First-principles data

| crystal | symmetry | case | functional | remark | result |
|---|---|---|---|---|---|
| Ga₄Al₄Te₃SeS₄ | P3m1 | - | MS-PBEl | doubtful: it includes the strain energy of another functional's geometry | ΔEf -0.60 eV atom⁻¹ |
| HfNiSi3 | Cmmm | (010) surface, 10.1 Å film | optPBE-vdW | doubtful: it includes the strain energy of another functional's geometry | surface formation energy 1.68 J/m^2 |
| RhAgTe₄ (100) surface | P2/m | 20.5 Å film | r2SCAN+SOC | doubtful: it includes the strain energy of another functional's geometry | surface formation energy 0.27 J/m^2 |
| PtNi₄Cu₄ (100) surface | I4/mmm | 3.8 Å film | DFT-HSE06 | - | net magnetic moment μ 0.46 Bohr magnetons per atom |
| LiYMo₃O₈ | P3m1 | neutral oxygen monovacancy (next to 1 Li), 26-atom cell, from the pure elements | mBEEF | doubtful: it includes the strain energy of another functional's geometry | formation energy E_f 5.80 eV |
| TiVMo2N4 | P-6m2 | - | PET-OMat-S (machine-learned potential) | - | ΔEf -0.94 eV atom⁻¹ |
| K₃LaBr₆ | R-3 | - | SOGGA | doubtful: it includes the strain energy of another functional's geometry | ΔEf -1.92 eV atom⁻¹ |
| CaZr₂TeO₈ | Cmmm | sulfur-on-oxygen substitution (next to 1 Ca, 1 Te and 1 Zr), 1 in 16 | DFT-PBEsol | - | substitution energy 3.53 eV |